* amorphous InGaZnO4 with a low mass density of 4.75 g cm⁻³, O atom (bonded to 2 In, 1 Ga and 1 Zn; 3.25 Å from the defect) at an O vacancy (charge +2; the missing O was bonded to 2 In and 1 Ga; nearest metals Ga at 2.0 Å, In at 2.4 Å, Zn at 2.8 Å, Ga at 2.8 Å and In at 2.8 Å): LAK on r2SCAN geometries (remark: such values missed their lab check; a learned potential made the glass; includes a lasting rearrangement of the glass) oxygen-17 quadrupolar coupling C_Q 4.18 MHz
* F on O's site in amorphous In-Ga-Zn oxide (In:Ga:Zn = 5:1:3), mean over sites, Fermi level at the conduction band minimum, against ½F2 and ½O2: HSE06 hybrid DFT (remark: a learned potential made the glass; not checked against measurements; some sites trap no further electrons) E_form, charge state +1 -1.22 eV
* C at the Σ5 symmetric tilt grain boundary on the (310) plane with [001] tilt axis in fcc Rh, 1 solute atom per 0.91 nm²: r2SCAN meta-GGA (remark: only its sign was checked against measurements) Δ(2γ_int) per solute atom in the Rice-Wang model, solute in the as-cleaved position (negative = embrittling) -0.50 eV, solute-induced change in work of separation, without solute migration to a more stable surface site -0.09 J m-2
* AlEt3 adsorbed on bare Si(100), with buckled dimers (p(2×2)), molecular adsorption, coverage 0.85 nm⁻²: r2SCAN+rVV10 (remark: at best metastable, as a reacted form is lower in r2SCAN+rVV10) Q_Bader(adsorbate), net 0.06 e, VL shift upon adsorption -0.22 eV
* monoclinic (P21/c) HfO2 with Mg on 6.25% of the cation sites and compensating vacancies on 3.12% of the O sites, clamped to the polar phase's (111) plane at +2% biaxial strain, in its own lowest orientation, one quasi-random Hf30Mg2O62 cell: r2SCAN+rVV10 mass per unit volume 9.995 g/cm3, effective polar vibrational mode frequency 332 cm-1
* oxidation of the Si–H bond in the SiGe cluster model SiH2(GeH3)–H by H2O2 in aqueous solution, 3 additional explicit water molecules, 1 M etchant, stepwise oxidation: PBE0-D3(BJ)/SMD//B3LYP-D4 (remark: this method missed its lab check; in ωB97M-V/SMD it lies below a neighboring minimum, so is no barrier from that side) first transition-state Gibbs energy referenced to infinitely separated reactants (silicon–oxygen bond formation and 2 hydrogen transfers, 25 °C) 93.7 kJ mol⁻¹
* CHOH on Ru(0001) precovered with 1.3 ethylbenzene molecules per nm², 1.59 nm² cell, PhEt: ethylbenzene: rev-vdW-DF2 (remark: this method missed its lab check on clean surfaces; an adsorbed state may be short-lived) formation energy taking CH4(g), H2O(g) and H2(g) as reference states 1.40 eV
* Σ41 (540)[001] symmetric tilt grain boundary in fcc Au: RPBE (remark: not checked against measurements; may depend on the cell's size) work of separation into two free surfaces 1.12 J m-2
* cubic (zinc blende) AlN with 8.33% cation substitution by Mg and 8.33% anion substitution by O, fully relaxed Al44Mg4N44O4 supercell, one special quasi-random structure: r2SCAN meta-GGA (remark: not checked against measurements) ΔE vs. wurtzite (B4) 43.8 meV per formula unit
* Al(N(CH3)2)Cp adsorbed on Al/Co-terminated CoAl(110): r2SCAN+rVV10//rev-vdW-DF2 (remark: the same calculation in rev-vdW-DF2 missed its lab check; the slab's lower magnetic state isn't used) ΔE_form (ref. Al(s), CH4(g), NH3(g), H2(g)) 5.13 eV
* isolated neutral Sc–Lu atom pair, lowest-energy electronic solution found, vs. two non-interacting atoms: scalar-relativistic MP2 (remark: not checked against measurements) potential energy of interaction with the atoms 2.2 Å apart 0.066 eV
* beta-gallium sesquioxide (#12), K(i): r2SCAN meta-GGA nearest-neighbor K-O distance (charge state +1) 2.16 Å
* polar orthorhombic (Pca21) ZrO2 with Nb on 3.12% of the cation sites and N on 1.56% of the anion sites, stress-free, one quasi-random Zr31NbO63N cell, uniform polarization reversal with oxygen crossing the cation planes, through Pbcm: r2SCAN meta-GGA (remark: not checked against measurements) polarization switching barrier 140.0 meV per formula unit, E_reversed − E_initial (dopants fixed in place) 5.2 meV per formula unit, Psp (half the switching charge along c) 67.6 μC cm⁻²
* Pd2Si (dipalladium silicide) (#189), Pd(i): r2SCAN meta-GGA (remark: not checked against measurements; the crystal distorts easily, so it may depend on the cell) migration volume along c 9.4 Å^3, modulus of the saddle-point imaginary phonon frequency for c-axis migration 2.0 THz
* H loss from BHN(C(CH3)(NCH3))(CH3)* to give BN(C(CH3)(NCH3))(CH3)* + H* on the Ir(111) facet: harmonic transition-state theory on r2SCAN+rVV10//rev-vdW-DF2 (remark: the same calculation in rev-vdW-DF2 missed its lab check on barriers) log₁₀ of the forward rate constant kf (s⁻¹) at 200 °C 13.0, log₁₀ of the forward rate constant kf (s⁻¹) at 300 °C 13.1, log₁₀ of the forward rate constant kf (s⁻¹) at 400 °C 13.1, log10 of the reverse reaction rate per site in s⁻¹ at unit coverages and 300 °C 6.8
* gaseous TaCl3(NH2), name: amidotrichlorotantalum: ωB97M-V without VV10//ωB97X-D3(BJ) (remark: not checked against measurements) rotationally averaged electronic polarisability in the static limit 14.1 Å^3
* gaseous SiH(OMe)2, name: hydridodimethoxosilicon: ωB97X-D3(BJ) zero-point energy 2.539 eV
* a-Si:H supercell of composition H12Si108 (hydrogen atomic fraction 10%), reaction Si-H + HF → Si-F + H2 of one molecule with one Si-H bond, at one 1.49 Å bond picked as typical, with the attacked Si bonded to 2 H and 2 Si, and the leaving H to 1 Si: transition-state theory on r2SCAN+rVV10 (remark: not checked against measurements; a learned potential made the glass; may be several orders of magnitude too high; no tunnelling or back reaction) decadic logarithm of the rate coefficient in s⁻¹ for a molecule in the site neighbouring the bond at 25 °C -2.2
* the gas-phase reaction CH3CHNH → CH3CN + H2: ωB97M-V//PBE0-D3(BJ) (remark: not checked against measurements) reaction enthalpy at 298 K 41.6 kJ mol⁻¹
* amorphous multicomponent oxide with In, Ga and Zn cations in a mole ratio of 1:3:6, O atom (bonded to 1 In, 1 Ga and 2 Zn; 3.65 Å from the defect) at interstitial H (charge +1; as a hydroxyl; nearest metals Zn at 2.5 Å, Zn at 2.5 Å, Zn at 2.5 Å, In at 2.6 Å and Zn at 3.1 Å): r2SCAN meta-GGA (remark: such values missed their lab check; a learned potential made the glass; the sign means little, as η is near 1) oxygen-17 quadrupolar coupling C_Q -1.93 MHz, EFG asymmetry parameter η 0.94
* fluorinated m-HfO2(-111) with 18.3 F/nm², reaction Hf* + 4 F* + 4 Sn(acac)2(g) → Hf vacancy + Hf(acac)4(g) + 4 SnF(acac)(g) at a top Hf atom (originally bonded to already come out onto the surface, 6.3 Å from its site, and has 6 F), 1.31 nm² cell of a rebuilt version of the surface: HSE06-D3(BJ)//r2SCAN+rVV10 (remark: r2SCAN+rVV10 missed its lab check on which materials etch; the surface has many rebuilt forms, and lower ones may exist; the surface is metastable, as it has a lower form) overall energy of reaction per atom etched 1.78 eV
* gas-phase TaI5···AlH(CH3)2 adduct formed prior to ligand exchange to TaHI4 and Al(CH3)2I, singlet spin state: ωB97X-D3(BJ) ΔS with respect to the free reactants at 298 K and 1 bar -163.3 J/(mol K), net Hirshfeld charge on the first reactant moiety 0.30 e
* aqueous oxidation of the Si-Si bond of Si(OSiH3)3-SiH3 (a cluster model of silicon under its native oxide) by HO2⁻, 3 additional explicit water molecules, 1 M etchant, stepwise oxidation: LC-ωPBE-D3(BJ)/SMD//B3LYP-D4 (remark: this method missed its lab check; rough, as its top isn't a saddle) free energy of activation ΔG_act (25 °C, max. rise from reactants or any prior minimum) 54.1 kJ mol⁻¹, log10 of the Eyring rate constant per bond (s⁻¹) at 25 °C and 1 M etchant 3.3
* polar orthorhombic ZrO2 (space group Pca2_1) with 6.25% of the cations replaced by Y and 6.25% by Nb, lattice-matched to the polar phase's (001) plane under 0% biaxial strain, own minimum-energy orientation, cation disorder from a single Zr28Y2Nb2O64 SQS: DFT (PBEsol) (remark: not checked against measurements) calculated bandgap (counting any defect levels) 3.16 eV
* monoclinic hafnium(IV) oxide (#14), W(Hf)-H(i) pair, ground-state configuration in each charge state: r2SCAN meta-GGA (remark: not checked against measurements) acceptor ionization energy (0/-) 3.96 eV, rate of change with pressure of ET − EV for the (0/-1) level 41 meV/GPa, d[EC − ε(0/-1)]/dP -36 meV/GPa
* amorphous In-Zn oxide (In:Zn = 1:3), Zn atom (bonded to 4 O; 3.64 Å from the defect) at an O vacancy (charge +2; the missing O was bonded to 2 In and 2 Zn; nearest metals In at 1.6 Å, Zn at 2.8 Å, In at 2.8 Å, Zn at 3.2 Å and Zn at 3.2 Å): HSE06 on r2SCAN geometries (remark: such values missed their lab check; a learned potential made the glass; includes a lasting rearrangement of the glass) ⁶⁷Zn NMR quadrupolar coupling parameter C_Q 21.8 MHz
* F⁻ loss from gaseous HfF4(py) upon electron attachment to leave HfF3(py), py: pyridine: PBE0-D3(BJ)//ωB97X-D3(BJ) (remark: not checked against measurements) minimum energy thermochemically required for the reaction at 0 K 3.12 eV
* alpha-aluminum(III) oxide, Ge(Al)-V(Al) pair, charge -1, spin 1/2, about C1 symmetry, nucleus: Al with 6 O at 1.86 to 1.94 Å, 1.89 Å from the atom with the most spin: PBEsol on HSE06 geometries ²⁷Al CQ -2.89 MHz, spin-up minus spin-down electron count in the atom's Voronoi cell -0.003 electrons
* L12 AgPt3: TASK (remark: not checked against measurements) ballistic conductance per unit area across the (001) plane 1.07 ×10¹⁵ S/m², ballistic conductance per unit area across the (110) plane 1.07 ×10¹⁵ S/m², ballistic conductance per unit area across the (111) plane 1.04 ×10¹⁵ S/m², average Sharvin conductance per unit area over all plane orientations 1.07 ×10¹⁵ S/m²
* 4H-carborundum, N(C)-P(C) pair, 4H polytype, charge +1, spin 1/2, on the hexagonal site of C and the hexagonal site of C, about C1 symmetry, nucleus: Si with 3 C at 1.87 to 1.89 Å and 1 N at 1.90 Å, 2.74 Å from the atom with the most spin: DD-PBE0 on HSE06 geometries (remark: sensitive to the k-mesh; the isotropic part lacks core polarization) ²⁹Si isotropic hyperfine coupling constant 2.06 MHz, ²⁹Si anisotropic hyperfine parameter b (with A∥ = a + 2b) -5.47 MHz
* monoclinic HfO2(001) on amorphous SiO2, Si atom (bonded to 4 O at 1.60 to 1.61 Å; 5.8 Å into the amorphous SiO2 from the interface) in a stack: HSE06 ΔSCF (remark: atoms' shifts narrowly missed their lab check; one small model of the interface; the frozen core made Si's shifts 12% too large in test molecules) Si 2p core-electron binding energy shift (ΔCEBE), with the a-SiO2 interior average set to zero -0.21 eV
* a shorted capacitor of polar (Pca21) Hf0.5Zr0.5O2 (001) between W(110) electrodes, 8 cation planes thick, ordered alloy, bcc W strained to fit the film, abrupt single-domain model, polarization counted from cubic fluorite, with 1/2 O removed and 1/2 N added for each outermost cation at its top interface, at the top electrode: TASK on r2SCAN+rVV10 geometries (remark: the same calculation in r2SCAN+rVV10 missed its lab check; includes any change in the interface's bonding) change in the interfacial barrier EC − EF on ferroelectric switching (P away from minus toward the electrode) 0.47 eV